DFT results

Task: estimate the r2SCAN+rVV10 result for RbCuI2Cl6 [P-1].
Answer: formation energy -0.78 eV/atom

Q: What does r2SCAN give for Ga₂Ni₈P [#71]?
A: The unscreened intraband plasma energy is 3.75 eV, the smallest principal value of unscreened ħω_p is 3.14 eV, the lowest volume plasmon energy E_p is 17.70 eV, the plasmonic figure of merit −ε′/ε″ at 633 nm is 0.39, the solar absorptance of an opaque sample is 37 % and the daylight transmittance of a 10 nm film is 29 %.

Task: estimate the r2SCAN+rVV10 result for VSiTe3 [P-1].
Answer: average volume of vanadium atoms by Bader partitioning 12.7 Å³, average volume of silicon atoms by Bader partitioning 15.9 Å³ and average volume of tellurium atoms by Bader partitioning 36.4 Å³

Q: What does r2SCAN give for Zn₄Pt₃MgSr₂ [#115]?
A: The atomic volume is 20.0 Å3/atom.

Q: What does r2SCAN give for SnNb₂O₆ (tin niobate) [#146]?
A: The ΔE(VB1–VB2) is 0.14 eV.

Q: What does r2SCAN give for CrFe4 [Fmmm]?
A: The volume-specific absorption cross-section σ_abs/V of a small sphere in H₂O (400–700 nm) is 12 μm²/μm³ and the volume-specific absorption cross-section σ_abs/V of a small sphere in H₂O (700–1350 nm) is 4.3 μm²/μm³.

Task: estimate the r2SCAN+rVV10 result for Al₄ZnS₇ [#31].
Answer: first-order pressure coefficient of the electronic gap -93.5 meV/GPa, theoretical volumetric deformation potential of the energy gap 2.70 eV, theoretical change in the smallest direct energy gap per unit volumetric strain 1.97 eV and inverse volume compressibility 28.9 GPa

Task: estimate the r2SCAN result for YPd4Si [Cmmm].
Answer: spectral width of the hyperbolic regime 0.00 eV and avg. Im ε_inter for λ from 800 to 2500 nm 45

Q: What does r2SCAN+rVV10 give for C₁₀H₂₂O₂Sn [#2]?
A: The 24 component of the elastic stiffness tensor in Voigt notation is 1.5 GPa, the 25 component of the elastic stiffness tensor in Voigt notation is -2.5 GPa, the 26 component of the elastic stiffness tensor in Voigt notation is -0.1 GPa, the 34 component of the elastic stiffness tensor in Voigt notation is -1.2 GPa, the 35 component of the elastic stiffness tensor in Voigt notation is 2.2 GPa and the 36 component of the elastic stiffness tensor in Voigt notation is 1.0 GPa.

Task: estimate the r2SCAN result for hexagonal neodymium hydroxide.
Answer: ΔE(VB1–VB2) 0.59 eV

Q: What does r2SCAN give for PdSr₃Ba₆ [#166]?
A: The shear modulus is 5.7 GPa, the Young modulus is 14.3 GPa, the Poisson's ratio is 0.27, the density is 3.40 g/cm3, the inverse volume compressibility is 10.4 GPa and the Ranganathan–Ostoja-Starzewski anisotropy index is 0.58.

Q: What does r2SCAN give for Pt₃RhCa₂Si₄ [#115]?
A: The imaginary part of the dielectric constant due to interband transitions at 0.5 eV is 51, the imaginary part of the dielectric constant due to interband transitions at 0.75 eV is 53, the imaginary part of the dielectric constant due to interband transitions at 1 eV is 44, the imaginary part of the dielectric constant due to interband transitions at 1.25 eV is 36, the imaginary part of the dielectric constant due to interband transitions at 1.5 eV is 26 and the imaginary part of the dielectric constant due to interband transitions at 2 eV is 16.

Task: estimate the r2SCAN with spin–orbit coupling result for HfMgNa₂Te₄ [#10].
Answer: r2SCAN gap with SOC 0.30 eV

Task: estimate the r2SCAN result for Mn₈Si [#42].
Answer: atomic volume 13.5 Å3/atom

Task: estimate the r2SCAN result for Ga₂Pd₇Sr₃ [#166].
Answer: V_zz(Ga) -8.55 ×10²¹ V/m², electric field gradient asymmetry η at the gallium nucleus 0.00, Ga quadrupolar coupling constant C_Q (absolute value) 35.3 MHz and highest zero-field quadrupole resonance frequency of the Ga nuclei 17.7 MHz

Q: What does HSE06 give for BiLaSe₃ [#62]?
A: The theoretical minimum direct energy gap is 1.76 eV, the theoretical fundamental gap including spin–orbit effects is 1.27 eV and the theoretical E_g^dir (with SOC) is 1.30 eV.